1. Mg₅S₄Te (100) (space group I4̄m2, No. 119), 4.1 Å film: DFT-LDA (remark: doubtful: it includes the strain energy of another functional's geometry) γ_surf 0.6 J/m^2
2. Pt2Ni (space group P-3m1), (0001) surface, 6.5 Å film: EAM (force field) γ_surf 2.4 J/m^2
3. AlB2-type ScB₂ (112̄0) (space group P6/mmm, No. 191), 6.3 Å film: PET-OMAD-S (machine-learned potential) γ_surf 3.1 J/m^2
4. R-Nb2O5 (space group C2/m), (100) surface, 12.9 Å film: GGA-PBEsol (remark: doubtful: it includes the strain energy of another functional's geometry) γ_surf 0.8 J/m^2
5. SiO₂ (110) (space group I4̄, No. 82), 18.8 Å film: r²SCAN (remark: doubtful: it includes the strain energy of another functional's geometry) γ_surf 1.8 J/m^2; vs lab value: SiO2 (amorphous): mean surface energy = 0.26 J/m² (296 K, total surface energy, anhydrous, heat of solution)
6. rock-salt LiI (110), 6.4 Å film: GGA-PBE γ_surf 0.2 J/m^2
7. Cd₅S₃Se₂ (010) (space group Cm, No. 8), 4.3 Å film: GGA-PBE γ_surf 0.2 J/m^2
8. Ge₂N₂O (010) (space group Cmc2₁, No. 36), 5.8 Å film: SevenNet-l3i5 (machine-learned potential) γ_surf 1.6 J/m^2
9. BiPd (space group P63/mmc), (11-20) surface, 10.7 Å film: GGA-PBEsol γ_surf 0.8 J/m^2
10. Co₂GeSi (001) (space group P2₁, No. 4), 9.0 Å film: optB88-vdW (remark: doubtful: it includes the strain energy of another functional's geometry) γ_surf 1.8 J/m^2
11. CoPtNi (010) (space group Imm2, No. 44), 5.4 Å film: PET-OMat-S (machine-learned potential) γ_surf 2.3 J/m^2
12. Au₃Bi (100) (space group Pmmn, No. 59), 9.1 Å film: GGA-PBEsol γ_surf 0.9 J/m^2